{"formula": "SnSi5Ge6", "sg": "Pm", "case": "+3.6% shear strain between [010] and [100]", "xc": "GFN1-xTB (tight binding)", "strain-induced change in total energy [meV/atom]": 3.541, "shear stress σs [GPa]": 1.320}
{"formula": "TlAlPAs", "sg": "R3m", "xc": "PBEsol+D3", "electron band mass [m_0]": 0.03}
{"formula": "B20 CoSi", "sg": "P2₁3, no. 198", "xc": "GFN1-xTB (tight binding)", "volume [Å^3/atom]": 11.5}
{"formula": "chalcopyrite MgSiP₂", "case": "under uniaxial strain of +1.6% in the [001] direction", "xc": "DFT (PBEsol)", "remark": "without LO-TO splitting", "highest-frequency Γ mode without LO–TO splitting [cm-1]": 476}
{"formula": "Pt₅Ga₃", "sg": "Cmmm, no. 65", "case": "external pressure of 5 GPa", "xc": "DFT (PBEsol)", "density of states within about 0.2 eV of the Fermi energy [states/eV per atom]": 0.339}
{"formula": "Li₂TaAsO₆", "sg": "R3̄, no. 148", "xc": "DFT (PBE)", "electron band mass [m_0]": 0.68}
{"formula": "paraelectric LiTaO₃", "case": "under uniaxial strain of -2.25% in the [11̄00] direction", "xc": "hybrid DFT (HSE06)", "calculated smallest direct gap [eV]": 4.805, "measured": "unstrained LiTaO3 (R3c): smallest direct gap = 4.9 eV (298 K)"}
{"formula": "ScPbPBr₂", "sg": "P6̄m2, no. 187", "xc": "r2SCAN+rVV10", "theoretical density [g/cc]": 4.031, "mean nearest-neighbor separation [Å]": 2.828, "unit-cell parameter a [Å]": 4.256, "length of lattice vector c [Å]": 11.63, "Br-site bond length averaged over the 3 nearest neighbours [Å]": 3.075}